Computed values

* luzonite Ga0.75Al0.25As in P-43m, #215, interstitial K atom (K_i), atomically ordered alloy: HSE06 (remark: this charge state isn't settled) dNN(K–As) at q = -1 2.85 Å
* Si vacancy near the Si/Si0.75Ge0.25(001) interface, with the Si pseudomorphic, 2.1 Å inside the Si0.75Ge0.25 layer from interface no. 1, 4-fold Si coordination: HSE06 (remark: one site in one model) total spin magnetization in charge state +1 1 Bohr magnetons, shortest Si-Si distance across the vacancy in charge state +1 3.17 Å, maximum Hirshfeld spin moment on a single atom (Si), charge state +1 0.45 Bohr magnetons